DFT results

Compound & Space group & System & Theory & Remark & Surface energy σ [J m⁻²] \\
\hline
Zr4AuAs & P4/mcc & (101) surface, 4.2 Å film & DFT-r2SCAN & - & 1.6 \\
Mn2Ga5 & P4/mbm & (100) surface, 8.7 Å film & DFT-r2SCAN & - & 1.0 \\
tetragonal Co3 Ta1 Ti2 & P4/mmm, no. 123 & (101)-oriented surface, slab thickness = 11.0 Å & r²SCAN+rVV10 & - & 2.3 \\
tetragonal Mo1 Nb3 W4 & P4mm, no. 99 & (110)-oriented surface, slab thickness = 11.2 Å & HSEsol & doubtful: it includes the strain energy of another functional's geometry & 3.3 \\
orthorhombic CaSnO$_3$ & - & (100)-oriented surface, slab thickness = 5.7 Å & DFT-r2SCAN & - & 1.3 \\
trigonal Cd1 Cl6 K1 Sb1 & P312, no. 149 & (11$\bar{2}$0)-oriented surface, slab thickness = 3.4 Å & DFT-r2SCAN & - & 0.2 \\
orthorhombic N2 Ti1 V2 W1 & Imm2, no. 44 & (100)-oriented surface, slab thickness = 7.9 Å & r²SCAN+SOC & - & 2.1 \\
tetragonal B1 Co2 Ge1 Y1 & I4mm, no. 107 & (100)-oriented surface, slab thickness = 3.7 Å & r²SCAN+rVV10 & - & 2.4 \\